First-principles data

Crystal & Space group & Functional & Remark & Formation energy [eV/atom] \\
\hline
Mo$_4$AlSnC$_2$ & P$\bar{6}$m2 & DFT-HSE06 & doubtful: it includes the strain energy of another functional's geometry & -0.06 \\
TaNb$_3$Ga$_2$B$_2$ & Cm & PET-OMat-S (machine-learned potential) & - & -0.43 \\
Ta$_2$FeCoNi$_4$ & Cmmm & r²SCAN+rVV10 & - & -0.20 \\
Ga$_4$AlPSb$_4$ & R3m & BLYP & doubtful: it includes the strain energy of another functional's geometry & -0.23 \\
Na$_2$HfBr$_6$ & C2/m & DFT (LDA) & doubtful: it includes the strain energy of another functional's geometry & -1.86 \\
LaYIrPd & F$\bar{4}$3m & rVV10 & - & -0.81 \\
LaZnGa & Imm2 & DFT-r2SCAN & - & -0.61 \\
V2Ru2Pt3Au & Fmmm & SevenNet-l3i5 (machine-learned potential) & - & -0.24 \\